DFT results

r2SCAN+rVV10 predicts that the band of the scissor of SiH2 bonded to Cl and Si (one mode per cell) at the reacting site after the step SiH2Cl2(g) → SiH2Cl* + Cl* (at an adatom and the nearest rest atom (bare Si and bare Si)) on clean Si(111)-2×2 with adatoms (cell area 1.5 nm²) (remark: not checked against measurements; this method's intensities are noisy on Si and Ge, and weak ones by twofold or more; the product may have lower forms) has an infrared intensity (per cell, field normal to the surface) of 9.6 km/mol. r2SCAN+rVV10 gives the band of the scissor of CH2 bonded to C and Si (one mode per cell) at the reacting site after the step O-H* + Si(nPr)(OMe)3 → O-Si(nPr)(OMe)2* + MeOH on Q³ α-cristobalite SiO2(101) surface (4.9 SiOH nm⁻²) (cell area 1.6 nm²) (remark: not checked against measurements; the product may have lower forms) an infrared intensity (per cell, field normal to the surface) of 5.3 km/mol.